DFT results

crystal  symmetry  case  method  remark  result
MgZn3Se2Te2  P3m1  -3.6% biaxial strain in the (0001) plane  SevenNet-0 (machine-learned potential)  -  ΔE vs. the undeformed cell 18.67 meV atom⁻¹; mean in-plane normal stress in the tension-positive convention -3.097 GPa
Al2WO6  P-31m  -3.6% biaxial strain in the (0001) plane, other dimensions held  r2SCAN+D3(BJ)-ATM  -  ΔE vs. the undeformed cell 52.31 meV atom⁻¹; mean in-plane normal stress in the tension-positive convention -27.20 GPa
AlInPAs  P3m1, no. 156  +4.5% shear strain between [1-100] and [0001]  r2SCAN meta-GGA  -  ΔE vs. the undeformed cell 4.689 meV atom⁻¹; shear stress 1.373 GPa
CdBe4S2Se3  Imm2  -1.5% uniaxial strain along [010]  SCAN+rVV10  -  ΔE vs. the undeformed cell 1.653 meV atom⁻¹; σ_uniaxial (tensile > 0) -1.948 GPa
Hf4PtPd  P4/mmm  +2.4% uniaxial strain along [001]  TM  doubtful  ΔE vs. the undeformed cell 2.951 meV atom⁻¹
barium zinc oxide (BaZnO2)  Cmcm, no. 63  -1.5% biaxial strain in the (001) plane, other dimensions held  WC  -  ΔE vs. the undeformed cell 6.452 meV atom⁻¹; mean in-plane normal stress in the tension-positive convention -4.572 GPa
ZnMgSSe  Pmm2, no. 25  -1% biaxial strain in the (001) plane  LAK  -  ΔE vs. the undeformed cell 0.828 meV atom⁻¹; mean in-plane normal stress in the tension-positive convention -0.512 GPa
molybdenum dinitride (MoN2)  P63/mmc, no. 194  -1.2% uniaxial strain along [11-20]  DFT (PBEsol)  -  ΔE vs. the undeformed cell 2.091 meV atom⁻¹; σ_uniaxial (tensile > 0) -5.812 GPa
Fr6H2BrCl3  Cm, no. 8  +1.5% biaxial strain in the (100) plane  r2SCAN meta-GGA  -  ΔE vs. the undeformed cell 0.688 meV atom⁻¹; mean in-plane normal stress in the tension-positive convention 0.174 GPa
Al2Ga2ScN5  R3m, no. 160  +1% biaxial strain in the (0001) plane, other dimensions held  DFT (PBEsol)  -  ΔE vs. the undeformed cell 3.128 meV atom⁻¹; mean in-plane normal stress in the tension-positive convention 4.243 GPa
zinc tungsten oxide (ZnWO4)  P2/c, no. 13  +2% uniaxial strain along [010]  MACE-MPA-0+D3(BJ) (machine-learned potential)  -  ΔE vs. the undeformed cell 1.821 meV atom⁻¹; σ_uniaxial (tensile > 0) 2.497 GPa
rutile tin(IV) oxide  -  +1.5% biaxial strain in the (100) plane  DFT (PBEsol)  -  ΔE vs. the undeformed cell 4.167 meV atom⁻¹; mean in-plane normal stress in the tension-positive convention 3.779 GPa